Computed values

Task: estimate the r²SCAN+rVV10 with HSE06 band edges result for an orthorhombic RbO(001)/cubic boron arsenide (110) heterostructure.
Answer: valence band offset of RbO with respect to BAs -0.00385 eV and conduction band offset of RbO with respect to BAs 1.74 eV